Calculated properties

Task: estimate the r²SCAN+rVV10 result for the removal of one surface atom as CCl4(g) on initially bare diamond(100), with symmetric dimers (2×1), after adsorbing 7.9 HCl per nm² (1.01 nm^2 surface supercell) (remark: not checked against measurements; an upper bound; r2SCAN+rVV10's magnetism here may be an artefact).
Answer: E_rem, lowest value among the sites found, any ligands sourced from the surface 9.69 eV

Task: estimate the r²SCAN+rVV10 result for the removal of one surface atom as Ge(g) on Ge(100)-(2×1) + 1 H per dimer atom + 12.5 O/nm² (1.28 nm^2 surface supercell) (remark: not checked against measurements; a rebuilt layer, which a real surface needn't reach; an upper bound).
Answer: E_rem, lowest value among the sites found, any ligands sourced from the surface 6.06 eV

Q: What does rev-vdW-DF2//r²SCAN+rVV10 give for the removal of one surface atom as CuF2(g) on initially bare Cu(100), after adsorbing 3.9 F per nm² (1.01 nm² cell) (remark: not checked against measurements; an upper bound)?
A: The E_rem, lowest value among the sites found, any ligands sourced from the surface is 3.70 eV.

Task: estimate the RPBE//r²SCAN+rVV10 result for the removal of one surface atom as W(g) on N-adsorbed W(110) (θ = 7.1 N/nm², initially adsorbate-free surface) (0.85 nm^2 surface supercell) (remark: not checked against measurements; an upper bound).
Answer: E_rem, lowest value among the sites found, any ligands sourced from the surface 7.42 eV

Task: estimate the rev-vdW-DF2//r²SCAN+rVV10 result for the removal of one surface atom as H2O(g) on α-quartz SiO2(10-10) with 7.6 vicinal silanols per nm², after adsorbing 6.1 HCl per nm² (1.31 nm^2 surface supercell) (remark: not checked against measurements; an upper bound).
Answer: E_rem, lowest value among the sites found, any ligands sourced from the surface 0.92 eV

Q: What does rev-vdW-DF2//r²SCAN+rVV10 give for the removal of one surface atom as TaH(g) on TaN(100) slab (cubic polymorph), initially bare, with H surface coverage of 10.4 atoms per square nanometre (0.77 nm^2 surface supercell) (remark: not checked against measurements; a rebuilt layer, which a real surface needn't reach; an upper bound; r2SCAN+rVV10's magnetism here may be an artefact; the slab may be too thin; the starting surface has a lower form)?
A: The E_rem, lowest value among the sites found, any ligands sourced from the surface is 8.62 eV.

Q: What does RPBE//r²SCAN+rVV10 give for the removal of one surface atom as AlBr3(g) on α-Al2O3(0001) (initially bare) after replacement of 5.1 O/nm² with 2 Br per O (1.37 nm^2 surface supercell) (remark: not checked against measurements; a rebuilt layer, which a real surface needn't reach; an upper bound)?
A: The E_rem, lowest value among the sites found, any ligands sourced from the surface is -0.02 eV.

Q: What does rev-vdW-DF2//r²SCAN+rVV10 give for the removal of one surface atom as Ni(g) on initially bare NiSi(010) surface (Pnma, shortest axis b) at an adsorbed S coverage of 0.9 nm⁻² (1.13 nm^2 surface supercell) (remark: not checked against measurements; a rebuilt layer, which a real surface needn't reach; an upper bound; the starting surface has a lower form)?
A: The E_rem, lowest value among the sites found, any ligands sourced from the surface is 6.10 eV.